Q: What does r2SCAN give for Re at the Σ3 (111)[1-10] symmetric tilt grain boundary in bcc W (substituting on the most open W site, one solute atom per 0.70 nm²) (remark: this method missed its lab check)?
A: The ΔE_seg (bulk W substitutional reference, negative = exothermic segregation) is -0.25 eV.